First-principles data

At the HSE06 on r2SCAN geometries level, an O atom (neighbours Zn at 1.96 Å (which has 4 O), Ga at 2.07 Å (5 O), In at 2.28 Å (6 O), In at 2.31 Å (5 O); 2.84 Å from the defect) at an O vacancy holding two H (charge +1; as one H on metal and a hydroxyl; the missing O was bonded to 1 In and 2 Ga; nearest metals Ga at 2.0 Å, Ga at 2.2 Å, In at 2.3 Å, Zn at 2.9 Å and Zn at 3.0 Å) in glassy InGaZnO4 (remark: a learned potential made the glass; it may ionize in a larger cell; this form is never the stable one in HSE06) shows a l = 0 component of the spin population in the atom's PAW augmentation sphere of 0.008 electrons and an on-site p spin magnetisation within the PAW radius of 0.040 electrons.